Simulation summary

When MgHfPt2Sb2 (magnesium hafnium platinum antimonide) (Fdd2, no. 43) is calculated with rev-vdW-DF2 (remark: doubtful: the k-points may have missed a band edge, or a crossing of bands), the calculated largest eigenvalue gap in the neighborhood of the Fermi level is 0.224 eV and the calculated energy gap between occupied and unoccupied states is 0.224 eV.
We ran DFT (PBEsol) on barium-site rubidium (Rb_{Ba}) in BaSe2S (P-42_1m, no. 113) (site fraction 1/8) and found that its calculated largest eigenvalue gap in the neighborhood of the Fermi level is 0.953 eV and its calculated energy gap between occupied and unoccupied states is 0.000 eV.
When the (100) surface of EuOBr (P4/nmm, no. 129) (film thickness 9.9 Å) is calculated with DFT (PBEsol), the net spin moment is 2.00 Bohr magnetons per atom.
When zinc-blende AlP (F-43m) is calculated with DFT (r2SCAN), the calculated largest eigenvalue gap in the neighborhood of the Fermi level is 1.927 eV and the calculated energy gap between occupied and unoccupied states is 1.927 eV. As measured, it has a band gap of 2.43 eV (zincblende, 300 K, indirect).
When MnLiAgAsTe4 (I-4, no. 82) is calculated with DFT (r2SCAN), the volume is 31.3 A^3/atom.
When yttrium-site tantalum (Ta_{Y}) in Y2RuAgC (yttrium ruthenium silver carbide) (P4/mmm, no. 123) (site fraction 1/12) is calculated with r2SCAN+SOC (remark: doubtful: it includes the strain energy of another functional's geometry), the ΔE_sub is 1.78 eV.
We ran HISS on Ga2PBi (I-42d) and found that its calculated smallest valence-to-conduction band gap at the same k-point is 0.765 eV.
We ran DFT (r2SCAN) on a neutral Mg-on-Si antisite (site 2 of 3) in Mg3GeSi4N8 (C2) (32-atom cell, from the pure elements) and found that its energy of formation is -0.02 eV.